{"compound": "MnRbO₂", "space_group": "P1̄", "method": "r2SCAN meta-GGA", "bulk modulus [GPa]": 53}
{"compound": "MAX-phase GaNb₂C (101̄0) surface", "method": "the study of adsorption in BEEF-vdW (on RPBE's structures)", "spread of the adsorption energy of H over BEEF-vdW's ensemble [eV]": 0.07}
{"compound": "Y4N3", "space_group": "R-3m", "method": "DFT (PBEsol)", "formation energy [eV/atom]": -1.60}
{"compound": "ZrAg₂Te₃", "space_group": "C2/m", "method": "r²SCAN+rVV10", "formation energy [eV/atom]": -0.56}